At the r²SCAN, of the electrons alone level, C2 O7 Ti2 in #12 shows a birefringence of 0.206 and a refractive index of 1.750.